[DFT-r2SCAN] monoclinic ordered SiTe1.25Se0.75 (P21/c, monoclinic): E_f = -0.26 eV per atom
[DFT-r2SCAN] hexagonal CuBa6Sb2 (P-62m, hexagonal): E_f = -0.66 eV per atom
[DFT-r2SCAN] FeCoPd10 (P3m1): theoretical density = 11.22 g/cm3, ΔE vs. competing phases = 30 meV atom⁻¹, cohesive energy (E_coh) = 4.25 eV per atom, density of states at the Fermi level = 1.01 per eV per atom
[DFT-HSE06] beta-YbBO3: calculated smallest direct band-gap energy E_g,dir = 4.59 eV
[DFT-HSE06] triclinic W4V8SnHf7O48 (P1, triclinic): calculated smallest direct band-gap energy E_g,dir = 4.74 eV
[DFT-r2SCAN] Dy2MgHfO6 (P21/c): G-modulus = 84 GPa, Young's modulus (Y) = 216 GPa
[DFT-r2SCAN] orthorhombic Zr2SiAsSe2 (Pmmm, orthorhombic): G-modulus = 56 GPa, Young's modulus (Y) = 141 GPa
[DFT-r2SCAN] rhombohedral W2Ti3NaN6 (R-3m, rhombohedral): atomic volume = 10.0 Å^3/atom
[r2SCAN+rVV10] PtAlTe (P21/c): E_f = -0.66 eV per atom
[DFT-r2SCAN] CuGaAl (R-3m), (0001) surface: work function = 4.52 eV
[DFT-r2SCAN] tetragonal Cu4SrBaO4 (100) surface (I-4m2, tetragonal) (remark: may be polar): E_surf = 0.88 J m-2
[DFT-r2SCAN] rhombohedral La2O3 (R-3m, rhombohedral): area fraction of the dominant facet family in the Wulff shape = 60 %, equilibrium morphology flatness = 2.96, equilibrium crystal shape (ECS) elongation = 1